Simulation summary

DFT (r2SCAN) gives the Ta_Sn-V_Sn associate in rutile SnO₂ (remark: Ta_Sn–v_Sn can rearrange into a lower defect) a minimum computed energy of the pair at 4.76 Å relative to the pair at its shortest separation (total charge -3) of 1.88 eV. hybrid DFT (HSE06) predicts that a (110)-oriented Cs₂AgSbCl₆ double perovskite surface in Fm3̄m (terminated by a half layer of Cl, with Cs₂AgSbCl₂ beneath, from the bulk band edges) has an electron affinity (EA) of 3.59 eV. hybrid DFT (HSE06) gives a Nb_Hf center in Hf₂ON₂ in P1 (site 1a: 0.0 0.51 0.5) (remark: further charges may be stable) a (0/+) charge transition level above the VBM of 2.69 eV, a (0/+) charge transition level below the CBM of 0.47 eV, a (2-/0) charge transition level above the VBM of 3.09 eV and a (2-/0) charge transition level below the CBM of 0.08 eV. r²SCAN on a learned potential's paths predicts that V_Ba migration in BaBiO(BO₃) in Pnma (ion charge: 2, path: the easiest that leads in all three directions) has an activation energy for migration in all three dimensions of 3.12 eV. DFT (r2SCAN) gives C on N's site next to Sc on Al's site in wurtzite AlN in P63mc a (0/3+) charge transition level above the VBM of -0.16 eV and a (-/0) charge transition level above the VBM of 1.70 eV. r²SCAN with HSE06 band edges predicts that a K_Ba center in BaZn₂Si₂O₇ in Cmcm (remark: further charges may be stable) has a 300 K emission peak width (FWHM) for capture of a CBM electron by the 0 charge state of 0.76 eV. DFT (r2SCAN) gives a (100)-oriented Ca₅Au₂ surface in C2/c (Ca-terminated, with Au beneath) a directionally averaged tensile surface stress of 0.5 N/m. DD-RSH-CAM predicts that a Naᵢ center in Na₁₄Mg₂Te₉ in P3̄ has a (0/+) charge transition level above the VBM of 3.95 eV and a (0/+) charge transition level below the CBM of 0.08 eV.